[TM] LaRuP (P63/mmc): computed energy band gap = 0.0 eV
[mBEEF] HfCuGe (P6_3mc), in the HfCuSn lattice: computed energy band gap = 0.0 eV